DFT results

gas-phase dissociative electron attachment e⁻ + PH2(OMe) → PH2 + OCH3⁻ by r2SCAN-D4//ωB97X-D3(BJ) (remark: not checked against measurements) → thermochemical threshold E_th(0 K) 1.66 eV